Calculated properties

1. Ga vacancy decorated with 3 H atoms near the Al2SiO5/GaN(0001) interface, 3.5 Å into the GaN from interface 1, the Ga face, (0001), of GaN against Al2SiO5: HISS (remark: one site in one model; not checked against measurements) binding energy against dissociation into 3 free H atoms (positive = bound), with charge 0 conserved 14.42 eV, energy released on binding 3 free H atoms, E_F = E_CBM of GaN 9.52 eV